Calculations on the (20-25) face of B6P (R-3m, #166) with r2SCAN yield a surface energy of 3.33 J m⁻². With r2SCAN, we obtain for the (210) surface of epsilon-FeSi (P213) a surface energy of 2.30 J m⁻². Calculations on the (001) face of Nb2V4CrMnSiB4 (P4/mcc, #124) with r2SCAN yield a surface energy of 3.03 J m⁻². With r2SCAN, we obtain for the (0001) surface of MnFeCo (P-3m1) a surface energy of 1.92 J m⁻².